* C2 Si1 W1 (R3m): PBEsol bulk modulus K 234 GPa
* Al5 As5 In1 P1 (Cm): PET-OMat-S (machine-learned potential) bulk modulus K 66 GPa
* rock-salt titanium carbide (Fm-3m): r2SCAN+rVV10 bulk modulus K 267 GPa; vs expt.: bulk modulus 242 GPa (rock-salt)
* Ge6 Si1 Sn5 (P31m): PET-OMat-S (machine-learned potential) bulk modulus K 49 GPa
* Al2 N5 Sc3 (Immm): r2SCAN bulk modulus K 231 GPa
* Ni1 Si1 Ti1 (F-43m): PET-OMat-S (machine-learned potential) bulk modulus K 139 GPa
* Ir1 Pd1 (P4/mmm): PBE bulk modulus K 255 GPa
* Hf3 S4 Se2 (Cm): MACE-MPA-0+D3(BJ) (machine-learned potential) bulk modulus K 39 GPa
* Mo3 Si8 W1 (Immm): PET-MAD-S 1.6 (machine-learned potential) bulk modulus K 193 GPa
* Au1 Pt1 Sn8 (C222): PET-MAD-S 1.6 (machine-learned potential) bulk modulus K 54 GPa
* Cd2 Hg1 Mg1 Se4 (Cm): PET-MAD-S 1.6 (machine-learned potential) bulk modulus K 47 GPa
* Ba4 Co1 Cu1 Hg2 O8 (I4/mmm): PET-OMat-S (machine-learned potential) bulk modulus K 62 GPa